crystal & space group & system & theory & result \\
\hline
CrB-type SrGe & Cmcm & (001) surface, 18.6 Å film & r²SCAN+SOC & density of states within about 0.2 eV of the Fermi level 0.190 states/eV per atom \\
MnFe$_2$B(110) & I$\bar{4}$ & thickness t = 11.8 Å & r2SCAN & mean distance to the nearest neighbour 2.135 Å; distance between the film's outermost nuclei 11.26 Å; shortest distance between two atoms 2.104 Å \\